First-principles data

With r2SCAN+rVV10, we obtain for the reaction Hf(NMe2)4 → HfC8H24N4(H)* (in which the surface's O-H bond parts, with what it took from the surface in brackets; Hf(NMe2)4 = tetrakis(dimethylamido)hafnium) at a full inhibitor layer of butanoic acid (bound by nPrCOOH + OH* → C4H7O2* + H2O; 5.0 per nm²), less one molecule per cell, on a-HfO<sub>2</sub> (6.7 OH/nm²) (1.19 nm² supercell) (remark: one patch of a glass that a learned potential made) a N–H distance of the forming or breaking bond in the activated complex of 1.21 angstrom and an O–H distance of the forming or breaking bond in the activated complex of 1.33 angstrom.